Q: What does rev-vdW-DF2 give for Re3S4Se2 (No. 156)?
A: The average volume per atom is 18.6 Å³ per atom.

Q: What does HSE06 hybrid DFT give for Ni5Ir (No. 189) (ε_biax = -0.75% in the (0001) plane)?
A: The magnetization M is 0.79 Bohr magnetons per atom.

Q: What does r2SCAN+rVV10+SOC give for Pb5H10N2Te2 (No. 15) (6 GPa)?
A: The average volume per atom is 14.8 Å³ per atom.

Task: estimate the EAM (force field) result for Al2PtFe (No. 123) (remark: without LO-TO splitting).
Answer: top zone-centre optical mode 307 cm⁻¹

Q: What does PET-OMat-S (machine-learned potential) give for RuTiAs (No. 189)?
A: The average volume per atom is 15.2 Å³ per atom.

Task: estimate the r2SCAN meta-GGA result for LiCaGe (No. 194) (remark: doubtful).
Answer: mean density of states in a window of roughly ±0.2 eV centred on EF 0.501 states/eV per atom

Q: What does DFT (PBEsol) give for CoSc2Mg2 (No. 139) (4 GPa) (remark: doubtful: the k-mesh, or the interpolation on it, may be too coarse)?
A: The magnetization M is 0.11 Bohr magnetons per atom.

Task: estimate the r2SCAN meta-GGA result for Zn2GeTiP4 (No. 82).
Answer: average volume per atom 20.5 Å³ per atom